DFT results

## monoclinic Ni2GeSi (P21, no. 4)
r²SCAN results
density of states within about 0.2 eV of the Fermi level: 0.320 states/eV per atom

## hexagonal Ni7AuIn4 (P-6m2, no. 187), at 16 GPa
LDA (VWN) results
density of states within about 0.4 eV of the Fermi level: 0.589 states/eV per atom

## orthorhombic BaI2 (Pnma), +1.5% biaxial strain in the (001) plane
MACE-MPA-0 (machine-learned potential) results
lowest optical phonon at the zone centre (negative if imaginary): 16.76 cm⁻¹

## trigonal Ti3Nb3Al2C4 (P3m1, no. 156), +1.5% (0001) biaxial strain, out-of-plane dimension fixed
PBEsol results
mean distance to the nearest neighbour: 2.269 Å
shortest distance from Nb to its first shell of neighbours: 2.147 Å
longest distance from Nb to its first shell of neighbours: 2.154 Å

## monoclinic Pt2PdNiSi4 (Pm, no. 6), biaxially strained by -2.4% in the (100) plane
MACE-MPA-0 (machine-learned potential) results
energy relative to the unstrained cell: 14.62 meV/atom
mean in-plane stress, positive in tension: -6.921 GPa

## Mo7CrN8 (P3m1), +2.4% biaxial strain in the (0001) plane
PBEsol results
strain normal to the (0001) plane: -1.586 %

## orthorhombic InGaAsBi (Pmm2, no. 25), same cell size and shape as InGaAsSb
PBEsol results
remark: doubtful
density of states within about 0.2 eV of the Fermi level: 0.059 states/eV per atom

## trigonal GeSiO4 (P321, no. 150)
r²SCAN results
energy of formation: -2.39 eV per atom